First-principles data

compound & system & functional & electron affinity χ [eV] \\
\hline
cadmium fluoride & 2D sheet & RPBE & 4.6 \\